DFT results

We ran PET-OMat-S (machine-learned potential) on trigonal CuCo$_2$Ni (No. 156) and found that its elastic modulus C$_{44}$ is 61.26 GPa, its ν$_{VRH}$ is 0.305, its polycrystalline longitudinal elastic wave velocity v$_l$ is 5.564 km s⁻¹, its transverse sound velocity v$_t$ of the polycrystalline aggregate is 2.949 km s⁻¹ and its Debye temperature from elastic constants is 440.6 K. When cubic Li$_2$LaPb (No. 225) is calculated with PBEsol, the elastic modulus C$_{44}$ is 29.14 GPa, the ν$_{VRH}$ is 0.217, the polycrystalline longitudinal elastic wave velocity v$_l$ is 3.474 km s⁻¹, the transverse sound velocity v$_t$ of the polycrystalline aggregate is 2.090 km s⁻¹ and the Debye temperature from elastic constants is 245.4 K. We ran r2SCAN on wurtzite HgS (B4-type starting model) and found that its elastic modulus C$_{44}$ is 12.23 GPa, its ΔE relative to P63mc (form 1) is 0.34 meV atom⁻¹, its ν$_{VRH}$ is 0.384, its polycrystalline longitudinal elastic wave velocity v$_l$ is 3.241 km s⁻¹, its transverse sound velocity v$_t$ of the polycrystalline aggregate is 1.407 km s⁻¹ and its Debye temperature from elastic constants is 159.3 K. In the lab, HgS (cinnabar, P3121) shows a longitudinal speed of sound of 2.4 km/s and a transverse speed of sound of 1.27 km/s. In the lab, HgS (phase not stated) shows a Debye temperature of 152 K (calorimetric, extrapolated to 0 K). We ran PET-MAD-S 1.6 (machine-learned potential) on trigonal GaAlBAs$_3$ (No. 156) and found that its elastic modulus C$_{44}$ is 45.61 GPa. When HfTiS4 (P-3m1) is calculated with PBE+D3(BJ), the elastic modulus C$_{44}$ is 15.23 GPa and the ν$_{VRH}$ is 0.196. We ran PET-MAD-S 1.6 (machine-learned potential) on Ba2InTaO6 (P4/mmm) and found that its elastic modulus C$_{44}$ is 76.39 GPa, its ν$_{VRH}$ is 0.250, its polycrystalline longitudinal elastic wave velocity v$_l$ is 5.829 km s⁻¹, its transverse sound velocity v$_t$ of the polycrystalline aggregate is 3.365 km s⁻¹ and its Debye temperature from elastic constants is 457.1 K. When trigonal Ge$_3$As$_4$ (No. 159) is calculated with SevenNet-l3i5 (machine-learned potential), the elastic modulus C$_{44}$ is 9.08 GPa. When Ba6PtSnO2 (P4/mmm) is calculated with SevenNet-0 (machine-learned potential), the elastic modulus C$_{44}$ is 14.03 GPa, the ν$_{VRH}$ is 0.354, the polycrystalline longitudinal elastic wave velocity v$_l$ is 3.306 km s⁻¹, the transverse sound velocity v$_t$ of the polycrystalline aggregate is 1.570 km s⁻¹ and the Debye temperature from elastic constants is 163.9 K.